DFT results

compound  symmetry  system  functional  remark  result
Al1 N1 Ti2  P6₃/mmc  Cl bound to the N vacancy, Cl coordinated by 6 Ti  r²SCAN  -  d_min(Cl-Ti) 2.27 Å; off-center displacement of Cl from the vacancy at the nearest ideal N site 0.00 Å
SiMe3(NHSiMe3) adsorbed on GaN(0001), with NH2 on three in four of the top Ga atoms and NH3 on the rest  -  intact molecule, surface coverage 0.95 nm^-2  rev-vdW-DF2//r2SCAN+rVV10  not checked against measurements; the slab has an unscreened polarization field  adsorption energy, defined as E(adsorbate/surface) − E(surface) − E(free adsorbate) -0.52 eV
GaS multilayer of 3 layers stacked AbbA-CaaC-AccA  -  stacking notation starts at the bottom, capitals mark anions  optB86b-vdW  not checked against measurements; this method probably binds layers somewhat too strongly  interlayer binding energy per van der Waals gap 19.17 meV/Å²
the reaction cyclo[C(CH3)(O)CHCHCHCH]* → (MeCp)* + O* on Pt(111)  -  -  RPBE//rev-vdW-DF2  -  transition-state energy relative to the adsorbed reactant 1.15 eV
B adatom on Rh(100)  -  1.7 boron atoms per square nanometre, energetically most favourable site  r2SCAN+rVV10 on rescaled rev-vdW-DF2 geometries  the same calculation in rev-vdW-DF2 missed its lab check on pure metals  energy of adsorption per boron atom from BH₃ gas with 3/2 H₂ gas given off (negative for an exothermic process) -2.47 eV
Ge(100)-(2×1), with one OH and one H on each dimer, and every OH on the same side of the row  -  etch step (*Ge)2(*GeH)Ge(OH) + HBr(g) → (*Ge)2(*GeH)GeBr + H2O(g) (HBr replacing OH), at the Ge that starts bonded to O at 1.80, Ge at 2.44, Ge at 2.45 and Ge at 2.52 Å, whose 1.80 Å bond breaks, 1.28 nm² cell  HSE06-D3(BJ)//r2SCAN+rVV10  its k-points omit Γ, so the gap may be too wide; the saddle covers only a later part of the step  calculated band gap of the thin slab at the transition state, including surface states 1.59 eV
SiO₂/Si₀.₇₅Ge₀.₂₅(110) strained to Si  -  Si dangling bond (backed by three Si, a centre of the Pb family) near the interface, 0.7 Å into the Si0.75Ge0.25 from interface 2, total charge 0, reaction: Si• + HF → Si-F + H  LC-ωPBE  one path at one site in one model; the released atom ends up bonded, not free; not checked against measurements  forward barrier height 1.16 eV; Ea,rev 1.25 eV; ΔE_rxn -0.08 eV
beta-Ga₂O₃  C2/m  Be_Ga-Cl_O associate, charge +1, spin 1/2, on the Ga site with 4 O at a mean 1.84 Å and the O site with 3 Ga at a mean 1.91 Å, about C1 symmetry, nucleus: Ga with 4 O at 1.82 to 1.94 Å, 1.94 Å from the atom with the most spin  HSE06  -  spin density integrated over the atom's Voronoi cell -0.006 electrons; site-projected net spin of s character (PAW sphere) -0.003 electrons; atomic p spin population ρp (PAW sphere) -0.007 electrons; atomic d spin population ρd (PAW sphere) 0.003 electrons